First-principles data

Within RPBE on r2SCAN geometries, Cr solute in molybdenum disilicide (No. 139) (rich limits set by the pure elements or spontaneous vacancies, ignoring other compounds) (remark: the same calculation in r2SCAN missed its lab check; may not be converged with the cell's size; this route is in doubt) is found to have an equilibrium activation energy Q for diffusion via Mo vacancies in the Mo-rich limit, measured from its lowest-energy site of 9.40 eV and a Si-rich equilibrium activation enthalpy of diffusion via V_Mo, with its most stable site as the zero of energy of 8.02 eV.
Ga solute in intermetallic Mo3Al (No. 223) (rich limits set by the pure elements or spontaneous vacancies, ignoring other compounds) was studied in optB86b-vdW on r2SCAN geometries (remark: the same calculation in r2SCAN missed its lab check; this route is in doubt), where its equilibrium activation energy Q for diffusion via Mo vacancies in the Mo-rich limit, measured from its lowest-energy site equals 7.32 eV and its Al-rich equilibrium activation enthalpy of diffusion via V_Mo, with its most stable site as the zero of energy equals 5.80 eV.
Within PBEsol on r2SCAN geometries, Na solute in molybdenum monocarbide (No. 187) (rich limits set by the pure elements or spontaneous vacancies, ignoring other compounds) (remark: the same calculation in r2SCAN missed its lab check; this route is in doubt) is found to have an equilibrium activation energy Q for diffusion via Mo vacancies in the Mo-rich limit, measured from its lowest-energy site of 8.68 eV and a C-rich equilibrium activation enthalpy of diffusion via V_Mo, with its most stable site as the zero of energy of 8.23 eV.